| crystal | symmetry | theory | theoretical absolute deviation of the optical gap from 3.1 eV [eV] |
|---|---|---|---|
| orthorhombic CsPH2 | #38 | derived from G0W0 with the Bethe-Salpeter equation (from r2SCAN) | 0.09 |